r2SCAN gives B on Ge's site next to interstitial O in diamond-cubic Ge in Fd-3m (at the measured lattice, charge -1, C1 but nearly Cs symmetry, atom: the defect's O, with 1 B and 1 Ge as neighbours) a B-O-Ge angle of 148 °.